Task: estimate the GGA-PBEsol result for Pb₂CdSn₂S₅ (R3̄m, no. 166) (biaxially strained by +0.75% in the (0001) plane) (remark: doubtful: the gap is so narrow that the bands may be crossed or inverted).
Answer: calculated E_g (direct) 0.099 eV

Q: What does vdW-DF give for zinc-blende MgSe (F4̄3m, no. 216)?
A: The calculated E_g (direct) is 2.697 eV.
As measured, it has a band gap of 4.05 eV (zinc blende, 300 K).

Task: estimate the SG4 result for TlPO₄ (I4̄, no. 82).
Answer: calculated E_g (direct) 2.710 eV

Task: estimate the GW (G0W0 from r²SCAN) result for YScO₃ (P2₁/m, no. 11).
Answer: calculated E_g (direct) 5.863 eV

Task: estimate the r²SCAN+D3(BJ) result for GaBAs₂ (R3m, no. 160).
Answer: calculated E_g (direct) 0.652 eV

Q: What does HSE give for RbMgSbI₆ (P312, no. 149)?
A: The calculated E_g (direct) is 3.225 eV and the hole eff. mass (directional harmonic avg.) is 4.205 mₑ.

Q: What does r²SCAN give for YRhTe (F4̄3m, no. 216) (biaxially strained by -0.8% in the (111) plane)?
A: The calculated E_g (direct) is 0.609 eV.

Task: estimate the vdW-DF-cx result for SnPb₃Se₂Te₂ (R3m, no. 160).
Answer: calculated E_g (direct) 0.395 eV

Task: estimate the HSE result for LaGaSe₂ (Pm, no. 6).
Answer: calculated E_g (direct) 1.578 eV and hole eff. mass (directional harmonic avg.) 0.318 mₑ

Q: What does HSE give for Bi₂GeO₅ (Cmc2₁, no. 36) (biaxially strained by +0.75% in the (100) plane)?
A: The calculated E_g (direct) is 3.793 eV.
As measured, Bi2GeO5 (orthorhombic, Cmc21) has an optical gap of 3.35 eV (powder, nanostructure, from absorption edge near 370 nm, nanosheet microflowers, UV-vis diffuse reflectance).

Task: estimate the mBJ result for CdCN₂ (R3̄m, no. 166) (biaxially strained by -1.5% in the (112̄0) plane).
Answer: calculated E_g (direct) 4.033 eV

Task: estimate the r²SCANh+SOC result for InSbO4 (C2/m).
Answer: calculated E_g (direct) 2.785 eV